DFT results

We ran r2SCAN+D3(BJ) on the (001) surface of TiPdSi [Pnma] (3.7 Å film) and found that its work function φ is 3.8 eV.

We ran optB86b-vdW on tetragonal VRh8 [I4/mmm] and found that its DOS near EF (about ±0.2 eV) is 1.111 states/eV per atom.

We ran WC on chalcopyrite AgGaS2 and found that its calculated widest gap in the density of states around EF is 0.956 eV and its calculated energy separation between the highest filled and lowest empty states is 0.956 eV. In the lab, it shows a band gap of 2.62 eV (298 K).

We ran r2SCAN+rVV10 on cubic Laves phase TaCr2 and found that its DOS near EF (about ±0.4 eV) is 0.964 states/eV per atom.

We ran DFT (PBEsol) on rhombohedral CdZn2S3(11-20) [R3m] (7.8 Å film) and found that its surface energy σ is 0.4 J m-2.

When cubic Sc4TeSe3 [Pm-3m] is calculated with r2SCAN meta-GGA (remark: doubtful: the cell and its end members may not have kept one structure), the enthalpy of mixing ΔH_mix from the Fm-3m end members ScSe and ScTe is 54.22 meV/atom.

We ran HSE06 hybrid DFT on a Mo atom occupying a Fe lattice site (Mo_Fe) (next to 7 Fe, 3 Ni and 4 P) in triclinic Fe2NiP [P1] (1 in 16) (remark: doubtful: it includes the strain energy of another functional's geometry) and found that its substitution energy is -0.4 eV.

When monoclinic InGa3AsSb3 [Cm] is calculated with BEEF-vdW, the DOS near EF (about ±0.2 eV) is 0.407 states/eV per atom.

We ran DFT (PBEsol) on a neutral Ca-on-Sn antisite in CaSnN2 [R-3m] (28-atom cell, from the pure elements) (remark: doubtful) and found that its defect formation enthalpy ΔHf is 1.1 eV.

When monoclinic CdHg2Se3(010) [Cc] (19.5 Å film) is calculated with DFT (PBEsol), the electron affinity χ is 5.1 eV.

We ran rMS-RPBEl on rhombohedral Ca2Pd3Zn [R-3m] and found that its DOS near EF (about ±0.4 eV) is 0.349 states/eV per atom.

When cubic Ti3Ga(111) [Pm-3m] (6.9 Å film) is calculated with SG4, the surface energy σ is 2.2 J m-2.